DFT results

Q: What does PBEsol give for In substituting for Sn in a sheet of SnO (5.56% In) (remark: doubtful)?
A: The density of states within about 0.4 eV of the Fermi level is 0.087 states/eV per atom.

Task: estimate the LDA result for P substituting for O in a sheet of H2CdO2 (25% P).
Answer: height between the outermost atoms 5.017 Å, mean distance from the doped site to its nearest neighbour 1.437 Å and change in area per atom -4.328 %

Task: estimate the HSE06 result for a (001) film of YSb (about 9 Å thick, with Lu for the outermost Y).
Answer: theoretical band gap 0.00 eV

Q: What does PBE give for the v_Ta⁰ defect in vanadium tantalum carbide (VTaC₂) in R3̄m (28-atom cell)?
A: The density of states within about 0.4 eV of the Fermi level is 0.387 states/eV per atom.